First-principles data

According to MACE-MPA-0 (machine-learned potential), niobium-site ruthenium in 2H-NbS2 (sublattice concentration 1/8) (remark: doubtful: it includes the strain energy of another functional's geometry) has a substitution energy E_sub of 1.63 eV.
At the r2SCAN+SOC level, tellurium-site phosphorus in InTeZr (P4/nmm) (sublattice concentration 1/8) shows a substitution energy E_sub of 0.32 eV.
At the DFT (LDA) level, gallium-site hafnium (site 2 of 2) in gamma-GaSe (sublattice concentration 1/14) (remark: doubtful: it includes the strain energy of another functional's geometry) shows a substitution energy E_sub of 1.09 eV.
According to PET-MAD-S 1.6 (machine-learned potential), Ta substituting for Nb in Sc3NbO (R-3m) (1 in 7) has a substitution energy E_sub of 0.25 eV.
According to PBEsol+D3(BJ), nitrogen-site germanium in chalcopyrite-type CuN2P (sublattice concentration 1/16) (remark: doubtful: it includes the strain energy of another functional's geometry) has a substitution energy E_sub of 4.71 eV.
According to DFT-PBEsol, silicon-site gallium in Ge2SiSr5 (I4/mcm) (sublattice concentration 1/4) (remark: doubtful: it relaxed to a cell whose proportions differ from the given one's by over 8%) has a substitution energy E_sub of 0.35 eV.
According to DFT-PBEsol, selenium-site arsenic (site 2 of 2) in AlInSe2 (Cc) (sublattice concentration 1/16) has a substitution energy E_sub of 1.46 eV.
According to DFT-PBEsol, a palladium substitutional in Nb (sublattice concentration 1/32) has a substitution energy E_sub of -0.76 eV.
At the DFT-PBEsol level, molybdenum-site antimony (site 2 of 2) in beta-MgMoO4 (sublattice concentration 1/4) shows a substitution energy E_sub of 5.85 eV.
At the r2SCAN+SOC level, Hf substituting for Lu in Lu3Au3Sb4 (I-43d) (1 in 12) (remark: doubtful: it includes the strain energy of another functional's geometry) shows a substitution energy E_sub of 2.05 eV.
According to DFT-r2SCAN, aluminum-site zinc in AlN (Fm-3m) (sublattice concentration 1/16) (remark: doubtful) has a substitution energy E_sub of 4.88 eV.
According to DFT-PBEsol, carbon-site silicon (site 1 of 3) in EuH2C2O6 (Amm2) (sublattice concentration 1/8) has a substitution energy E_sub of -0.67 eV.